Computed values

Compound	Case	Method	Remark	Quadrupole coupling C_Q of ¹⁷O [MHz]
InGaZnO4 (amorphous, low density, 5.24 g/cm³)	O atom (bonded to 3 In and 1 Ga; 2.68 Å from the defect) at an O vacancy holding two H (charge +2; as one H on metal and a hydroxyl; the missing O was bonded to 2 In and 1 Ga; nearest metals Ga at 1.8 Å, In at 2.3 Å, In at 2.4 Å, Ga at 3.2 Å and In at 3.4 Å)	LAK on r²SCAN geometries	such values missed their lab check; a learned potential made the glass	2.37